At the MACE-MPA-0 (machine-learned potential) level, the (100) face of FeNaAs [No. 129] (7.9 Å thick layer) shows a γ_surf of 0.68 J/m2. According to AM05, the (010) surface of Ge2NPO [Cc] (12.4 Å film) (remark: doubtful: it includes the strain energy of another functional's geometry) has a γ_surf of 0.88 J/m2. According to r2SCAN meta-GGA, the (001) face of HfP [No. 225] (15.7 Å thick layer) (remark: doubtful: it includes the strain energy of another functional's geometry) has a γ_surf of 0.83 J/m2. According to DFT (PBEsol), the (11-20) face of ordered CdSe0.5Te0.5 [No. 160] (8.9 Å thick layer) has a γ_surf of 0.26 J/m2. According to DFT (PBE), the (110) face of zinc-blende NbN (10.1 Å thick layer) has a γ_surf of 0.88 J/m2. According to DFT (PBEsol), the (110) face of V2CN [No. 123] (8.3 Å thick layer) (remark: doubtful: it includes the strain energy of another functional's geometry) has a γ_surf of 1.50 J/m2. When Co (β (HCP), P63/mmc) is measured, the mean surface energy is 2.1 J/m². According to MACE-MPA-0 (machine-learned potential), the (0001) surface of hcp Co [P63/mmc] (6.0 Å film) has a γ_surf of 2.27 J/m2. At the DFT (PBEsol) level, the (010) face of NbWO4 [No. 65] (14.1 Å thick layer) shows a γ_surf of 1.19 J/m2.